First-principles data

Calculations on ordered InSe₀.₂₅S₀.₇₅ [Cm] (-0.5% biaxial strain in the (100) plane) with r2SCAN+D3(BJ) yield a lowest optical phonon at the zone centre (negative if imaginary) of 45.75 cm⁻¹.
With r2SCAN meta-GGA, we obtain for YPt3B [P4mm] a resistivity from phonons at 300 K (in the basal plane) of 10.17 μΩ cm, a resistivity from phonons at 300 K (along c) of 8.092 μΩ cm, an electron-phonon coupling constant λ of 0.151 and an electrons' mean free path at 300 K of 26.20 nm.
With DFT-LDA, we obtain for Pt₂Ni₂AgIrAl₆ [I4mm] a density of states within about 0.4 eV of the Fermi level of 0.338 states/eV per atom.
With OFR2, we obtain for Hf₂ZrSSe₅ [P3m1] a mean electron mass of 0.52 m_e.
Calculations on Ru₂Rh [P6̄m2] with HSEsol (remark: without LO-TO splitting) yield a top optical phonon of 277 cm-1.
With DFT (PBEsol), we obtain for NaRa₂O₆Br [Fm3̄m] a lowest optical phonon at the zone centre (negative if imaginary) of 91.40 cm⁻¹ and a birefringence (extraordinary less ordinary index) of 0.000.
Calculations on CdZn₄SSe₄ [I4̄m2] with r2SCAN+rVV10 yield a hole mass (harmonic mean over directions) of 0.308 m_e.
Calculations on BeCd₂ZnSe₄ [R3m] with DFT (PBEsol) yield a volume of 23.7 Å³/atom.